## amorphous SiOCN with 11% H (modelled as Si40O40N18C10H14), reaction Si-N + CH3OH → Si-OCH3 + H-N of one molecule with one Si-N bond, at one 1.72 Å bond picked as typical, with the attacked Si bonded to 2 O and 2 N, and the leaving N to 3 Si at angles of 122° and 127° to the bond
transition-state theory on r²SCAN+rVV10 results
remark: not checked against measurements; the glass is a bond-switching model; other bonds change too; may be several orders of magnitude too high; the attacked bond doesn't fully break; no tunnelling or back reaction
log₁₀ k (k in s⁻¹, from the reactant complex, 25 °C): -30.5
log₁₀ k_eff (effective rate per bond in s⁻¹, equilibrium with 1 bar gas, 25 °C): -37.1

## non-crystalline Al₃O₃N, reaction Al-O + H2 → Al-H + H-O of one molecule with one Al-O bond, one bond picked for low TS energy, r = 1.74 Å, attacked Al coordination: 3 O + 1 N, leaving O coordination: 3 Al (117°, 126° to the bond)
transition-state theory on r²SCAN+rVV10 results
remark: not checked against measurements; a learned potential made the glass; may be several orders of magnitude too high; the search is unsure in glasses with a metal; the attacked bond doesn't fully break; no tunnelling or back reaction
log₁₀ k (k in s⁻¹, from the reactant complex, 25 °C): 1.2
log₁₀ k_eff (effective rate per bond in s⁻¹, equilibrium with 1 bar gas, 25 °C): -16.6

## O out-diffusion at the stepped Ir(211) surface, 4 O* per cell, areal density 5.5 nm⁻², weakest-binding O emerging from its minimum-energy site ≤ 2.15 Å deep to its minimum-energy surface site, other O* staying adsorbed
RPBE + harmonic transition-state theory on rescaled rev-vdW-DF2 geometries and vibrations results
remark: not checked against measurements; the highest saddle may be that of a move along the surface; rough, as the saddle is mainly a motion of other atoms; the saddle leads to a state with a displaced host atom
decimal logarithm of the rate constant k in reciprocal seconds at 200 °C: 13.0
decimal logarithm of the rate constant k in reciprocal seconds at 300 °C: 13.1
decimal logarithm of the rate constant k in reciprocal seconds at 400 °C: 13.1

## near-surface diffusion of H deeper into Al/Ru-terminated RuAl(110), H at 1.3 at./nm², from its strongest binding site up to 2.15 Å under the surface to its strongest 2.15 to 4.3 Å under it, uncorrected for tunneling
RPBE + harmonic transition-state theory on rescaled rev-vdW-DF2 geometries and vibrations results
remark: not checked against measurements
decimal logarithm of the rate constant k in reciprocal seconds at 200 °C: 10.6
decimal logarithm of the rate constant k in reciprocal seconds at 300 °C: 11.0
decimal logarithm of the rate constant k in reciprocal seconds at 400 °C: 11.4